First-principles data

Task: estimate the transition-state theory on r²SCAN+rVV10 result for the reaction Mo(CO)6 → Mo(CO)5* + CO at a full inhibitor layer of butyltrihydroxysilane (bound by Si(nBu)(OH)3 + NH2* → SiC4H11O3* + NH3; 3.4 per nm²) on amorphous Si3N4 with 4.3 NH2 and 4.3 NH per nm² (1.16 nm² cell, gas at 10 Pa) (remark: not checked against measurements; from a constrained structure, not a true saddle; its edge-sharing tetrahedra may be unusually reactive; one patch of a glass that a learned potential made; the slab has a lower form; with estimated vibrations).
Answer: base-10 logarithm of the Arrhenius A factor for reaction from the adsorbed precursor state in s⁻¹ at 250 °C 12.2 and log10 of the rate constant from the adsorbed state in s⁻¹ at 250 °C -27.2

Task: estimate the transition-state theory on r²SCAN+rVV10 result for the reaction Ta(NtBu)(NMe2)3 → Ta(NtBu)(NMe2)2* + NMe2* (Ta(NtBu)(NMe2)3 = (tert-butylimido)tris(dimethylamido)tantalum) at a full inhibitor layer of aniline (bound by aniline → C6H6N* + ½ H2; 1.9 per nm²) on clean Ru(0001) (supercell area 1.57 nm², p_gas = 10 Pa) (remark: not checked against measurements; from a constrained structure, not a true saddle; with estimated vibrations).
Answer: base-10 logarithm of the Arrhenius A factor for reaction from the adsorbed precursor state in s⁻¹ at 250 °C 9.3 and log10 of the rate constant from the adsorbed state in s⁻¹ at 250 °C -2.1

Task: estimate the transition-state theory on r²SCAN+rVV10 result for the reaction [C5H7O2]* + MoO2Cl2 → Cl* + [C5H7O2]MoO2Cl* at a full inhibitor layer of acetylacetone (enol) (bound by Hacac + OH* → C5H7O2* + H2O; 3.6 per nm²), less one molecule per cell, on amorphous Al2O3 surface with an OH density of 7.2 nm⁻² (supercell area 1.11 nm², p_gas = 10 Pa) (remark: not checked against measurements; a surface atom is drawn up, over an unknown barrier; from a constrained structure, not a true saddle; one patch of a glass that a learned potential made; the slab has a lower form; the top may be a constrained point on the way into the layer; with estimated vibrations).
Answer: base-10 logarithm of the Arrhenius A factor for reaction from the adsorbed precursor state in s⁻¹ at 400 °C 12.4 and log10 of the rate constant from the adsorbed state in s⁻¹ at 400 °C 8.7

Task: estimate the transition-state theory on r²SCAN+rVV10 result for the reaction HfCp(NMe2)3 → Hf(C5H5)(NMe2)2* + NMe2* (HfCp(NMe2)3 = (cyclopentadienyl)tris(dimethylamido)hafnium) at a full inhibitor layer of 1-hexyne (bound by BuCCH → C6H9* + ½ H2; 5.4 per nm²), less one molecule per cell, on clean W(110) (supercell area 1.48 nm², p_gas = 10 Pa) (remark: not checked against measurements; from a constrained structure, not a true saddle; with estimated vibrations).
Answer: base-10 logarithm of the Arrhenius A factor for reaction from the adsorbed precursor state in s⁻¹ at 250 °C 8.2 and log10 of the rate constant from the adsorbed state in s⁻¹ at 250 °C -48.3

Q: What does transition-state theory on r²SCAN+rVV10 give for the reaction O-H* + AlMe2(OiPr) → O-AlMe(OiPr)* + CH4 (AlMe2(OiPr) = isopropoxodimethylaluminium) at a full inhibitor layer of (dimethylamino)trimethylsilane (bound by SiMe3(NMe2) + H* → SiC3H9* + C2H7N; 2.8 per nm²) on amorphous SiO2 with 4.1 OH per nm² (1.45 nm² cell, gas at 10 Pa) (remark: not checked against measurements; one patch of a glass that a learned potential made; the slab has a lower form; with estimated vibrations)?
A: The base-10 logarithm of the Arrhenius A factor for reaction from the adsorbed precursor state in s⁻¹ at 250 °C is 9.4 and the log10 of the rate constant from the adsorbed state in s⁻¹ at 250 °C is 1.8.

Task: estimate the transition-state theory on r²SCAN+rVV10 result for the reaction [C4H9S]* + CoCp2 → C5H5* + [C4H9S]Co(C5H5) (CoCp2 = bis(cyclopentadienyl)cobalt) at a full inhibitor layer of butanethiol (bound by BuSH → C4H9S* + ½ H2; 6.1 per nm²), less one molecule per cell, on clean Cu(111) (supercell area 1.48 nm², p_gas = 10 Pa) (remark: not checked against measurements; a lower path may exist; an inhibitor lifts off the surface, over an unknown barrier; an unconfirmed saddle; with estimated vibrations).
Answer: base-10 logarithm of the Arrhenius A factor for reaction from the adsorbed precursor state in s⁻¹ at 250 °C 11.2 and log10 of the rate constant from the adsorbed state in s⁻¹ at 250 °C -11.6

Task: estimate the transition-state theory on r²SCAN+rVV10 result for the reaction MoO2Cl* + H2 → MoHOCl(OH)* on amorphous TiO2 with 4.1 OH per nm², carrying the product of O-H* + MoO2Cl2 → O-MoO2Cl* + HCl (1.46 nm² cell, gas at 10 Pa) (remark: not checked against measurements; one patch of a glass that a learned potential made; the precursor's own reaction is doubtful; with estimated vibrations).
Answer: base-10 logarithm of the Arrhenius A factor for reaction from the adsorbed precursor state in s⁻¹ at 250 °C 9.0 and log10 of the rate constant from the adsorbed state in s⁻¹ at 250 °C -4.9

Task: estimate the transition-state theory on r²SCAN+rVV10 result for the reaction MoOCl4 → MoOCl3* + Cl* at a full inhibitor layer of aniline (bound by aniline → C6H6N* + ½ H2; 2.6 per nm²) on clean Mo(110) (supercell area 1.54 nm², p_gas = 10 Pa) (remark: not checked against measurements; each molecule is taken to wait as the bound ion; from a constrained structure, not a true saddle; the adsorbed precursor is ionized, so this holds only at about one per cell; the inhibitors move aside, over an unknown barrier; the top may be a constrained point on the way into the layer; with estimated vibrations).
Answer: base-10 logarithm of the Arrhenius A factor for reaction from the adsorbed precursor state in s⁻¹ at 400 °C 12.6 and log10 of the rate constant from the adsorbed state in s⁻¹ at 400 °C -2.5